Within r²SCAN-D4//ωB97X-D3(BJ), the gas-phase dissociative electron attachment e⁻ + Ga(vinyl)3 → Ga(vinyl)2⁻ + C2H3 (remark: not checked against measurements) is found to have a thermochemical reaction threshold ΔE(0 K) of 2.19 eV. the gas-phase dissociative ionization e⁻ + GaH2(NEtMe) → GaH(NEtMe)⁺ + H + 2 e⁻ was studied in r²SCAN-D4//ωB97X-D3(BJ) (remark: not checked against measurements), where its thermochemical reaction threshold ΔE(0 K) equals 9.71 eV. Within ωB97M-V//ωB97X-D3(BJ), the gas-phase dissociative electron attachment e⁻ + Ir(MeCp)(C4H6) → Ir(C4H6)⁻ + MeCp (ligand: butadiene) (remark: not checked against measurements) is found to have a thermochemical reaction threshold ΔE(0 K) of 4.48 eV. Within ωB97M-V//ωB97X-D3(BJ), the gas-phase ion-pair dissociation e⁻ + NiClBr → NiBr⁺ + Cl⁻ + e⁻ (remark: not checked against measurements; a ground state's spin is unsure) is found to have a thermochemical reaction threshold ΔE(0 K) of 9.07 eV.